Simulation summary

Compound, Case, Functional, Remark, "Domain-wall motion barrier without the defect, for the same wall area [eV]"
paired La_Zr and V_O at the 180° DW on (010) in o-ZrO2 (Pca2_1), "Pbca-like DW, reversed tetragonal mode, in-register polar layers, q = +1, pair at nonpolar parent positions (0, 0, 0) and (0.25, -0.25, 0.25), O site (CN = 3), A_DW = 54 Å² per pair, DW motion via the through-cation-plane O path", PBEsol on r2SCAN+rVV10 geometries, not checked against measurements, 0.650
vacancy of O at the head-to-tail 90° domain wall on (101) in tetragonal PbTiO3, "defect charge +2, position (0, 0.5, 0.5) in the cell of the nonpolar reference structure, wall area per defect 89 Å²", r2SCAN+rVV10, not checked against measurements; a lower bound, 0.043
O-site vacancy at the (010)-plane 180° domain wall in Pca2₁ orthorhombic HfO2, "with the tetragonal pattern reversed and the polar layers in register, which is locally Pbca, charge +2, defect at (0.25, 0.25, 0.25) of the non-polar parent's cell, 4-fold O site, one defect per 53 Å² of wall, wall moving with oxygen staying in its cation tetrahedron", PBEsol on r2SCAN+rVV10 geometries, not checked against measurements, 1.937
paired Y_Hf and V_O at the 180° DW on (100) in o-Hf0.5Zr0.5O2 (Pca2_1), "tetragonal distortion pattern retained, polar layers in registry, alternating cation planes along [001], q = +1, defect pair at fractional coordinates (0, 0, 0) and (0.25, -0.25, -0.25) of the nonpolar parent, 3-coordinate O site, 51 Å² of wall per pair, wall migration without oxygen leaving its cation tetrahedron", LDA on r2SCAN+rVV10 geometries, not checked against measurements; depends on the cell's width, 0.293